Computed values

With RPBE, we obtain for Cl in an interstitial position in Al₃Li [Pm-3m, no. 221] (remark: not checked against measurements; a lower pair with a displaced host atom isn't counted) a formation energy relative to that of Cl's most stable site (extreme Al-rich limit, where a native defect costs no energy) of 0.80 eV, a formation energy relative to that of Cl's most stable site (extreme Li-rich limit, where a native defect costs no energy) of 0.91 eV and a formation energy relative to that of Cl's most stable site (chemical potentials midway between their two extremes) of 0.85 eV.
With r2SCAN, we obtain for Cl replacing Al in PtAl₂ (platinum dialuminide) [Fm-3m, no. 225] (remark: not checked against measurements) a formation energy relative to that of Cl's most stable site (extreme Pt-rich limit, where a native defect costs no energy) of 0.87 eV.
With RPBE, we obtain for off-center Cl on the Al site in Cu₂Al₃ [P-3m1, no. 164] (the 1a Al site) (remark: not checked against measurements; a lower pair with a displaced host atom isn't counted; only metastable, as the same atoms are lower as a pair) a formation energy relative to that of Cl's most stable site (extreme Cu-rich limit, where a native defect costs no energy) of 0.44 eV.
With r2SCAN, we obtain for one excess Cl atom in TiSi₂ (titanium disilicide) [Fddd, no. 70] (having taken the site of one Si, which it pushed off, with a the shortest axis and c the longest) (remark: not checked against measurements; a lower pair with a displaced host atom isn't counted; may not be converged with the cell's size) a formation energy relative to that of Cl's most stable site (extreme Ti-rich limit, where a native defect costs no energy) of 3.21 eV, a formation energy relative to that of Cl's most stable site (extreme Si-rich limit, where a native defect costs no energy) of 1.69 eV and a formation energy relative to that of Cl's most stable site (chemical potentials midway between their two extremes) of 2.29 eV.